Calculated properties

Crystal, System, Theory, Remark, log10 of the relative uptake rate on W(110) versus Si3N4 at 150 °C, log10 of the relative uptake rate on W(110) versus Si3N4 at 250 °C, log10 of the relative uptake rate on W(110) versus Si3N4 at 350 °C
bare W(110) against amorphous Si3N4 having 4.3 NH2 and 4.3 NH sites per nm², "initial uptake of bis(tert-butylimido)bis(dimethylamido)molybdenum after the inhibitor aniline (100 Pa; a full layer wherever it stays), precursor at 10 Pa", transition-state theory on rev-vdW-DF2//r²SCAN+rVV10 (no better than guessing on published processes), "this method missed its lab check on sticking probabilities; first steps on ideal surfaces, not a film's selectivity; one patch of a glass that a learned potential made; the slab has a lower form; this approach missed its lab check on selectivity; uptake on W(110) is rough", 4.0, 3.0, 2.3